In5C3 [P-3m1]; r²SCAN; volume: 18.9 Å^3/atom
LaMg2AsS5 [P21]; r2SCAN+rVV10; volume: 21.4 Å^3/atom
SrCr3Ga5 [P4/nmm]; r²SCAN; volume: 17.9 Å^3/atom
Al2HfTe5 [P21/m]; r2SCAN+rVV10; volume: 32.4 Å^3/atom
Ga2Ge3Bi5 [P1]; r2SCAN+rVV10; volume: 28.9 Å^3/atom
Ti5TaB9 [Cmcm]; r²SCAN; volume: 9.4 Å^3/atom
Mg6As [Pm]; r²SCAN; volume: 22.5 Å^3/atom
YNiTiS5 [P3]; r2SCAN+rVV10; volume: 19.9 Å^3/atom